Calculated properties

Crystal; Space group; System; Theory; Remark; me* [mₑ]
NaLaZr2O6; P4/mmm; -; r2SCAN; doubtful; 0.62
tetragonal ordered Hf₀.₇₅Zr₀.₂₅O₂; P4̄m2; +1.2% isotropic strain within the (001) plane; MS2; -; 0.93
tetragonal ordered BaCl₀.₄Br₁.₆; P4/n; -; PBE; -; 0.75
orthorhombic ordered Ba₀.₅Sr₀.₅TiO₃; Amm2; -; PBE; -; 0.76
trigonal ordered Ge₀.₅Si₀.₅O₂; P321; under an applied pressure of 9 GPa; r2SCAN; -; 0.53
rhombohedral InGaMgO₄; R3m; -; PBE; -; 0.23
trigonal TiSiC₂; P3m1; -; PBE; -; 0.92
Al5P4As; I-4m2; -; WC; doubtful; 0.33
chalcopyrite zinc germanium diarsenide; -; -1.5% isotropic strain within the (110) plane; PBEsol; doubtful: the gap is so narrow that the bands may be inverted; 0.02
monoclinic ordered InGa₀.₅Al₀.₅Se₃; Cm; -; PBE; -; 0.14
rutile NiF2; P42/mnm; -0.8% biaxial strain in the (001) plane; r2SCAN; -; 2.18
CdSnO3; C2/m; -2.4% biaxial strain in the (001) plane; PBEsol; -; 0.13
Sn3SSe5; -; sheet; LAK; -; 0.35
Lu2GaAlO6; C2/m; -; LDA; -; 0.40
MgLa2TiO6; P21/c; +0.75% shear strain between [010] and [100]; LDA; -; 2.08
double perovskite LiLa₂RuO₆; -; -1.5% isotropic strain within the (010) plane; TPSS; -; 1.53
V₂MoO₈; -; 2D sheet, uniaxial ε = +1% along the shortest lattice translation; r2SCAN; -; 0.96
orthorhombic Al₃P₂As; Imm2; -; r2SCAN+D3(BJ); doubtful; 0.32
monoclinic ordered Hf₀.₅Zr₀.₅O₂; Pc; +1% isotropic strain within the (100) plane; LDA; -; 1.21
monoclinic Pb₃Ti₂SnO₉; Pm; -; PBEsol; doubtful; 2.86
trigonal MgCd₄ZnS₆; P3m1; +2.4% equibiaxial strain in (101̄0), other strain components zero; vdW-DF2; -; 0.15
tetragonal ordered Hf₀.₂₅Zr₀.₇₅O₂; P4̄2m; -3% equibiaxial strain in (110), other strain components zero; PBEsol; -; 0.77
monoclinic MgTiO₃ (magnesium titanium trioxide); C2/m; -; r2SCAN; doubtful; 5.26
monoclinic Mg₂CdO₃; C2/m; +0.75% isotropic strain within the (100) plane; LDA; -; 0.27
trigonal Ge₂BiSbTe₅; P3m1; -; LDA; -; 0.11
monoclinic ordered Sc₀.₈Ga₀.₂N; C2/m; -; PBE; -; 0.30
trigonal ordered Cd₀.₅Mg₀.₅Te; P3m1; -; PBEsol; -; 0.11
Li4ZrTiSi2O10; P4mm; +2.4% biaxial strain in the (001) plane, other dimensions held; PW91+U; -; 2.18
YScGaN3; I4mm; on the lattice of YScAlN3; LDA; -; 0.22
Pb2ZrSnSe6; Cm; -; PBE; -; 0.59
orthorhombic NaThCuS₃; Cmcm; -; r2SCAN; -; 1.14
WMo3S6Se2; Cm; -; GFN1-xTB (tight binding); doubtful: it relaxed to a cell whose proportions differ from the given one's by over 8%; 0.89